We ran transition-state theory on rev-vdW-DF2//r2SCAN+rVV10 on the reaction [C2H5O]* + HfCl4 → Cl* + [C2H5O]HfCl3 at a full inhibitor layer of ethanol (bound by EtOH + OH* → C2H5O* + H2O; 4.7 per nm²), less one molecule per cell, on amorphous Ta2O5 surface with an OH density of 4.7 nm⁻² (1.27 nm² cell, gas at 10 Pa) (remark: not checked against measurements; an upper limit; one patch of a glass that a learned potential made; the slab has a lower form; with estimated vibrations) and found that its log10 of the net turnover frequency in s⁻¹ at 150 °C, neglecting competing reactions is 4.1, its log10 of the net turnover frequency in s⁻¹ at 250 °C, neglecting competing reactions is 4.1 and its log10 of the net turnover frequency in s⁻¹ at 350 °C, neglecting competing reactions is 4.1.
We ran PBE0-D3(BJ)//ωB97X-D3(BJ) on the gas-phase dissociative ionization e⁻ + HfI(NMe2) → HfI⁺ + NMe2 + 2 e⁻ (remark: not checked against measurements) and found that its thermochemical reaction threshold ΔE(0 K) is 10.86 eV.
When substitutional iron (FeSi) in Si (net spin 4 μB at charge 0 and 5 μB at charge -1) is calculated with DD-r2SCAN (remark: the spin is unsure), the acceptor ionization energy (0/−1) is 0.44 eV and the trap depth Ec − Et (0/−1) is 0.71 eV.
When an O atom (bonded to 4 In; 3.00 Å from the defect) at an O vacancy holding one H (charge +1; as H on metal; the missing O was bonded to 3 In; nearest metals In at 2.1 Å, In at 2.2 Å, In at 2.3 Å, In at 3.5 Å and In at 3.8 Å) in non-crystalline In–Ga–Zn oxide with [In]:[Ga]:[Zn] = 10:1:1 is calculated with DFT-r2SCAN (remark: not checked against measurements; a learned potential made the glass; without the cell's charged background, about 0.2 eV higher per unit of positive charge; with the core hole its sign may differ), the initial-state oxygen 1s core-electron binding energy minus its mean value in the film without defects is 0.06 eV and the O 1s binding energy shift without final-state effects, relative to the same atom in the absence of the defect is 0.10 eV.
We ran r2SCAN-D4//ωB97X-D3(BJ) on the gas-phase reaction MoCp2 + SiH3OH → MoH(OSiH3)Cp2 (second reactant: a molecular model of a lone silanol, in its smallest model; surface modeled: silica) (remark: not checked against measurements) and found that its H(TS) − H(separated reactants) at 298 K on the singlet (S = 0) surface is 13.8 kJ/mol.
When RhHF5 adsorbed on Al/Rh-terminated RhAl(110) is calculated with rev-vdW-DF2 (remark: the surface itself rearranges; some starts fell apart, so it may be short-lived), the adsorbate net charge from Bader charge analysis is -2.24 e, the adsorption-induced work function shift Δφ for a surface area of 1.01 nm² per adsorbate is 1.86 eV and the largest harmonic frequency of the adsorbed species is 1582 1/cm.
When scandium incorporated on the zinc sublattice (ScZn) in ZnO is calculated with HSE06 + a hydrogenic model with r2SCAN's band mass (remark: less sure for a partly filled d or f shell; the host's gap may be too narrow; this method missed its lab check), the trap level Et − Ev (+1/0) is 2.51 eV and the donor ionization energy (+1/0) is 0.03 eV.
We ran scalar-relativistic LDA on the H + Zr system (two neutral atoms in free space) (lowest electronic state found, relative to the separate atoms) (remark: not checked against measurements) and found that its interaction potential at an internuclear distance of 1.2 Å is 1.222 eV, its interaction potential at an internuclear distance of 1.3 Å is -0.500 eV, its interaction potential at an internuclear distance of 1.4 Å is -1.637 eV and its interaction potential at an internuclear distance of 1.5 Å is -2.359 eV.
When acetic acid adsorbed on bare α-Al2O3(0001) (coverage 0.73 per nm², intact) is calculated with RPA@PBEsol//r2SCAN+rVV10 (remark: at best metastable, as a reacted form is lower in r2SCAN+rVV10), the adsorption energy, negative when adsorption is favourable is -1.48 eV.
We ran DFT-r2SCAN on a Ga atom (neighbours O at 1.82, 1.82 and 1.88 Å; H at 1.64 Å; nearest metal Zn at 2.80 Å; 1.64 Å from the defect) at an O vacancy holding two H (charge 0; as two H on metals; the missing O was bonded to 2 Ga and 1 Zn; nearest metals Ga at 1.8 Å, Zn at 2.0 Å, Zn at 2.5 Å, Zn at 2.6 Å and Zn at 3.5 Å) in amorphous oxide of Ga and Zn in the atomic ratio 1:2 (remark: not checked against measurements; a learned potential made the glass; includes a lasting rearrangement of the glass; with the core hole its sign may differ) and found that its initial-state gallium 1s core-electron binding energy minus its mean value in the film without defects is 0.05 eV and its Ga 1s binding energy shift without final-state effects, relative to the same atom in the absence of the defect is 0.29 eV.
We ran rev-vdW-DF2 on 1,2,4-triazole adsorbed on bare Ru(0001) (coverage 0.99 per nm², intact) and found that its min. d(N–Ru), adsorbate N to surface Ru is 2.13 Å.
When the Mo adatom on bcc Mo(310) (in a larger cell of 156 sites, ideal cut) is calculated with RPBE (remark: the same calculation in r2SCAN missed its lab check), the Em (∥ [001]) is 1.50 eV and the Em (⊥ [001]) is 2.12 eV.
When the gas-phase ion-pair formation e⁻ + RhMeCl2 → RhMeCl⁺ + Cl⁻ + e⁻ is calculated with r2SCAN-D4//ωB97X-D3(BJ) (remark: not checked against measurements; a ground state's spin is unsure), the thermochemical reaction threshold ΔE(0 K) is 8.29 eV.
When cleavage of the NbO–F bond in gas-phase NbOF is calculated with PBE0-D3(BJ)//ωB97X-D3(BJ) (remark: not checked against measurements), the ΔE_diss(0 K) is 5.63 eV.
When a Ga atom (bonded to 4 O; 3.35 Å from the defect) at an O vacancy holding one H (charge -1; as H on metal; the missing O was bonded to 3 In and 1 Ga; nearest metals Ga at 1.6 Å, In at 2.2 Å, In at 2.4 Å, In at 2.5 Å and Ga at 3.4 Å) in non-crystalline In–Ga–Zn oxide with [In]:[Ga]:[Zn] = 2:1:2 is calculated with DFT-r2SCAN (remark: not checked against measurements; a learned potential made the glass; it may ionize in a larger cell; metals trap two of the electrons, and in HSE06 such forms are almost never as stable as charge +1; includes a lasting rearrangement of the glass; without the cell's charged background, about 0.2 eV higher per unit of positive charge; with the core hole its sign may differ), the initial-state gallium 1s core-electron binding energy minus its mean value in the film without defects is 0.27 eV and the Ga 1s binding energy shift without final-state effects, relative to the same atom in the absence of the defect is 0.19 eV.
We ran r2SCAN-D4/SMD//B3LYP-D4 on the aqueous Ge(SiH3)(OH)2-SiH3 + OH⁻ reaction (Ge–Si cleavage, SiGe cluster model) (3 further explicit waters, etchant at 1 mol/L, associative path) (remark: this method missed its lab check; ωB97M-V's barriers for Ge and SiGe are far above those from measured etch rates) and found that its ΔG‡(25 °C, largest rise from reactants or any earlier minimum) is 71.3 kJ/mol and its log10 k (Eyring, per bond, k in s⁻¹, 25 °C, 1 M etchant) is 0.3.